First-principles data

MgZn2F6 [P-31m]
functional: vdW-DF-cx
conduction-band effective mass: 0.48 mₑ

InGaAl2Sb3As [Cm]
functional: DFT (PBEsol)
remark: doubtful
conduction-band effective mass: 0.05 mₑ

RbCsIn2Se4 [P-6m2]
functional: TM
conduction-band effective mass: 0.17 mₑ

SiGe3N4O2 [P1]
functional: r2SCAN+D3(BJ)
conduction-band effective mass: 0.37 mₑ